{"compound": "H interstitial in 2:1:1 (In:Ga:Zn) amorphous In-Ga-Zn oxide", "system": "realization no. 6 of the 171-atom cell, electron chemical potential at the CBM, atomic reference ½H₂", "method": "HSE06 (relaxed in HSE06)", "remark": "a learned potential made the glass; not checked against measurements", "E_f at the most stable site (q = +1) [eV]": -1.11, "defect formation energy at the lowest-energy site (q = -1, only the hydride counted for q = -1) [eV]": 1.05, "formation energy at the energetically preferred site for a hydroxyl beside a pair of trapped electrons, net charge -1 [eV]": 0.80}
{"compound": "a-InGaZnO₄ containing one V_O", "system": "realization no. 6 of the 168-atom cell, electron chemical potential at the CBM, atomic reference ½O₂", "method": "DD-PBE0", "remark": "a learned potential made the glass; not checked against measurements", "E_f at the most stable site (q = +2) [eV]": 3.06, "E_f at the most stable site (q = 0) [eV]": 2.78}
{"compound": "H interstitial in amorphous Ga-Zn-O (Ga:Zn = 1:1)", "system": "realization no. 6 of the 162-atom cell, electron chemical potential at the CBM, atomic reference ½H₂", "method": "DD-PBE0", "remark": "a learned potential made the glass; not checked against measurements; includes a lasting rearrangement of the glass", "formation energy at the energetically preferred site for a hydroxyl beside a pair of trapped electrons, net charge -1 [eV]": -0.28}
{"compound": "an O vacancy in amorphous In-Ga-Zn oxide (In:Ga:Zn = 3:2:1)", "system": "174-atom sample no. 2, Fermi level at the conduction band minimum, against ½O2", "method": "HSE06 hybrid DFT", "remark": "a learned potential made the glass; not checked against measurements", "E_f at the most stable site (q = 0) [eV]": 1.52}
{"compound": "an O vacancy in amorphous In-Ga oxide (In:Ga = 1:2)", "system": "180-atom sample no. 2, Fermi level at the conduction band minimum, against ½O2", "method": "r2SCAN meta-GGA", "remark": "a learned potential made the glass; not checked against measurements; corrected for the glass's own relaxation", "E_f at the most stable site (q = +2) [eV]": 2.44}
{"compound": "interstitial H in amorphous In-Ga-Zn oxide (In:Ga:Zn = 2:1:2)", "system": "161-atom sample no. 4, Fermi level at the conduction band minimum, against ½H2", "method": "HISS", "remark": "a learned potential made the glass; not checked against measurements; includes a lasting rearrangement of the glass", "formation energy at the energetically preferred site for a hydroxyl beside a pair of trapped electrons, net charge -1 [eV]": -0.35}
{"compound": "an O vacancy in amorphous Ga-Zn oxide (Ga:Zn = 1:5)", "system": "150-atom sample no. 2, Fermi level at the conduction band minimum, against ½O2", "method": "r2SCAN meta-GGA", "remark": "a learned potential made the glass; not checked against measurements", "E_f at the most stable site (q = +2) [eV]": 2.30}
{"compound": "oxygen vacancy in amorphous In–Zn–O (In:Zn = 1:1)", "system": "realization no. 1 of the 162-atom cell, electron chemical potential at the CBM, atomic reference ½O₂", "method": "HSE06 (relaxed in HSE06)", "remark": "a learned potential made the glass; not checked against measurements", "E_f at the most stable site (q = 0) [eV]": 2.34}
{"compound": "oxygen vacancy in amorphous In–Zn–O (In:Zn = 1:2)", "system": "realization no. 6 of the 156-atom cell, electron chemical potential at the CBM, atomic reference ½O₂", "method": "DD-PBE0", "remark": "a learned potential made the glass; not checked against measurements", "E_f at the most stable site (q = +2) [eV]": 2.64, "E_f at the most stable site (q = 0) [eV]": 2.83}
{"compound": "H interstitial in amorphous In-Ga-O (In:Ga = 1:5)", "system": "realization no. 2 of the 180-atom cell, electron chemical potential at the CBM, atomic reference ½H₂", "method": "r2SCAN meta-GGA", "remark": "a learned potential made the glass; not checked against measurements; includes a lasting rearrangement of the glass", "formation energy at the energetically preferred site for a hydroxyl beside a pair of trapped electrons, net charge -1 [eV]": 0.01}
{"compound": "H interstitial in amorphous Ga-Zn-O (Ga:Zn = 2:1)", "system": "realization no. 3 of the 168-atom cell, electron chemical potential at the CBM, atomic reference ½H₂", "method": "HSE06 hybrid DFT", "remark": "a learned potential made the glass; not checked against measurements", "E_f at the most stable site (q = +1) [eV]": -0.50, "defect formation energy at the lowest-energy site (q = -1, only the hydride counted for q = -1) [eV]": 0.29}
{"compound": "a-In₂O₃ containing one V_O", "system": "sample average, E_F set to the CBM, μ = ½E(O₂)", "method": "HSE06 (relaxed in HSE06)", "remark": "a learned potential made the glass; not checked against measurements", "E_f at the most stable site (q = +2) [eV]": 1.09, "E_f at the most stable site (q = 0) [eV]": 2.24}
{"compound": "H interstitial in 3:1:1 (In:Ga:Zn) amorphous In-Ga-Zn oxide", "system": "realization no. 6 of the 168-atom cell, electron chemical potential at the CBM, atomic reference ½H₂", "method": "HSE06 hybrid DFT", "remark": "a learned potential made the glass; not checked against measurements", "E_f at the most stable site (q = +1) [eV]": -1.23, "defect formation energy at the lowest-energy site (q = -1, only the hydride counted for q = -1) [eV]": 1.10, "formation energy at the energetically preferred site for a hydroxyl beside a pair of trapped electrons, net charge -1 [eV]": 0.01}
{"compound": "H interstitial in 2:2:1 (In:Ga:Zn) amorphous In-Ga-Zn oxide", "system": "realization no. 1 of the 168-atom cell, electron chemical potential at the CBM, atomic reference ½H₂", "method": "HSE06 (relaxed in HSE06)", "remark": "a learned potential made the glass; not checked against measurements", "E_f at the most stable site (q = +1) [eV]": -0.92, "defect formation energy at the lowest-energy site (q = -1, only the hydride counted for q = -1) [eV]": 0.81}
{"compound": "oxygen vacancy in amorphous In–Zn–O (In:Zn = 1:5)", "system": "realization no. 3 of the 150-atom cell, electron chemical potential at the CBM, atomic reference ½O₂", "method": "DD-PBE0", "remark": "a learned potential made the glass; not checked against measurements; corrected for the glass's own relaxation", "E_f at the most stable site (q = +2) [eV]": 2.53}
{"compound": "oxygen vacancy in amorphous In–Ga–O (In:Ga = 3:1)", "system": "realization no. 8 of the 180-atom cell, electron chemical potential at the CBM, atomic reference ½O₂", "method": "HSE06 hybrid DFT", "remark": "a learned potential made the glass; not checked against measurements", "E_f at the most stable site (q = 0) [eV]": 2.27}
{"compound": "interstitial H in amorphous In-Ga oxide (In:Ga = 1:1)", "system": "180-atom sample no. 1, Fermi level at the conduction band minimum, against ½H2", "method": "HSE06 hybrid DFT", "remark": "a learned potential made the glass; not checked against measurements", "E_f at the most stable site (q = +1) [eV]": -1.13, "defect formation energy at the lowest-energy site (q = -1, only the hydride counted for q = -1) [eV]": 0.84}
{"compound": "oxygen vacancy in amorphous In–Zn–O (In:Zn = 5:1)", "system": "realization no. 2 of the 174-atom cell, electron chemical potential at the CBM, atomic reference ½O₂", "method": "DD-PBE0", "remark": "a learned potential made the glass; not checked against measurements", "E_f at the most stable site (q = +2) [eV]": 1.77, "E_f at the most stable site (q = 0) [eV]": 2.03}
{"compound": "H interstitial in amorphous Ga-Zn-O (Ga:Zn = 5:1)", "system": "realization no. 8 of the 174-atom cell, electron chemical potential at the CBM, atomic reference ½H₂", "method": "HSE06 (relaxed in HSE06)", "remark": "a learned potential made the glass; not checked against measurements", "E_f at the most stable site (q = +1) [eV]": -0.16, "defect formation energy at the lowest-energy site (q = -1, only the hydride counted for q = -1) [eV]": 0.30, "formation energy at the energetically preferred site for a hydroxyl beside a pair of trapped electrons, net charge -1 [eV]": 0.12}
{"compound": "an O vacancy in amorphous In-Ga-Zn oxide (In:Ga:Zn = 5:1:6)", "system": "162-atom sample no. 2, Fermi level at the conduction band minimum, against ½O2", "method": "HSE06 hybrid DFT", "remark": "a learned potential made the glass; not checked against measurements", "E_f at the most stable site (q = 0) [eV]": 2.18}
{"compound": "H interstitial in amorphous In-Zn-O (In:Zn = 1:3)", "system": "realization no. 4 of the 153-atom cell, electron chemical potential at the CBM, atomic reference ½H₂", "method": "HISS", "remark": "a learned potential made the glass; not checked against measurements; includes a lasting rearrangement of the glass", "formation energy at the energetically preferred site for a hydroxyl beside a pair of trapped electrons, net charge -1 [eV]": 0.65}